DFT results

We ran r²SCAN on tin manganese sulfide (SnMn2S6) (P-3m1) and found that its largest spin moment on one atom is 3.305 μB.
When ordered BaMg0.5Cd0.5ZnSe3 (C2/m) is calculated with DFT-LDA (remark: doubtful), the hole mass (harmonic mean over directions) is 0.431 m_e.